| Compound | Symmetry | Case | Method | Remark | Result |
|---|---|---|---|---|---|
| CrAlF6 | P-31c | zinc-on-aluminum substitution, 1 in 6 | DFT-r2SCAN | - | cell spin magnetic moment 17 μ_B; highest spin moment of any atom 2.381 μ_B |
| Hf2ZrTiS8 | P3m1 | neutral sulfur-site vacancy (site 1 of 8), 36-atom cell | DFT (LDA) | doubtful | cell spin magnetic moment 0.001 μ_B |
| 2H-BaNiO3 | P63/mmc | Mg substituting for Ni, 1 in 6 | DFT-r2SCAN | - | cell spin magnetic moment 2 μ_B; highest spin moment of any atom 0.173 μ_B |
| Li2FeBr4 | Cmmm | neutral bromine-site vacancy (4-fold site), 28-atom cell | DFT-PBEsol | - | cell spin magnetic moment 15 μ_B; highest spin moment of any atom 3.361 μ_B |
| wolframite-type MgWO4 | P2/c | Sb substituting for W, 1 in 4 | MGGAC | - | cell spin magnetic moment 1 μ_B; highest spin moment of any atom 0.309 μ_B |
| Sc2GaAlN4 | Pm | cadmium-on-gallium substitution, 1 in 4 | r²SCAN+rVV10 | - | cell spin magnetic moment 1 μ_B; highest spin moment of any atom 0.501 μ_B |
| delafossite copper(I) gallium oxide | - | zirconium-on-copper substitution, 25% Zr | DFT-PBEsol | doubtful: the moment doesn't fit the electron count, so bands are partly filled on this k-mesh | cell spin magnetic moment 1.118 μ_B; highest spin moment of any atom 0.275 μ_B |
| KAgO2 | Pmmm | neutral K vacancy, 32-atom cell | DFT-PBEsol | doubtful: the moment doesn't fit the electron count, so bands are partly filled on this k-mesh | cell spin magnetic moment 0.837 μ_B; highest spin moment of any atom 0.041 μ_B |
| cubic perovskite strontium metasilicate | - | rhenium-on-silicon substitution, 1 in 8 | DFT-r2SCAN | - | cell spin magnetic moment 3 μ_B |
| TaMnPt2 | P4/mmm | hafnium-on-tantalum substitution, 1 in 8 | TM | - | cell spin magnetic moment 16.58 μ_B; highest spin moment of any atom 2.672 μ_B |
| Ga5AlN6 | C222 | neutral N interstitial, 24-atom cell | DFT (LDA) | - | cell spin magnetic moment 1 μ_B; highest spin moment of any atom 0.234 μ_B |
| Ca3SiO | Imma | zirconium-on-calcium substitution (10-fold site), 1 in 18 | r²SCAN+D3(BJ) | doubtful: the moment doesn't fit the electron count, so bands are partly filled on this k-mesh | cell spin magnetic moment 1.109 μ_B; highest spin moment of any atom 0.434 μ_B |